Computed values

cubic ScNiSn (space group F-43m, no. 216) by rev-vdW-DF2 (remark: without LO-TO splitting) → maximum zone-center phonon frequency (no LO-TO splitting) 224 cm-1
monoclinic Ga3AlSb3As (space group Cm, no. 8) by HSE06 → E_f -0.3 eV atom⁻¹